First-principles data

r²SCAN+rVV10 run on a-HfO2 slab with 6.7 surface OH per nm², reaction O-[C6H12BO2]* + HfCl4 → O-HfCl3* + [C6H12BO2]Cl at a full inhibitor layer of pinacolborane (bound by HBpin + H* → BC6H12O2* + H2; 3.3 per nm²), slab cell with a surface area of 1.19 nm² (remark: a surface atom is drawn up, over an unknown barrier; an unconfirmed saddle; includes a rearrangement of the surface; one patch of a glass that a learned potential made; other bonds change too) finished: d(B–Cl) of the reacting pair at the TS = 1.83 Å, d(Hf–O) of the reacting pair at the TS = 2.04 Å, d(B–O) of the reacting pair at the TS = 2.52 Å, d(Hf–Cl) of the reacting pair at the TS = 4.06 Å